First-principles data

HISS run on H interstitial near the amorphous La2O3/amorphous SiO2 interface, z = 1.6 Å into a-La2O3 (z = 0 at interface 2), bonding neighbors: q = +1, 1 La + 1 O, and q = -1, 3 La (remark: one site in one model; the same calculation in HSE06 missed its lab check) finished: (+1/-1) charge transition level above the VBM of amorphous La2O3 = 3.72 eV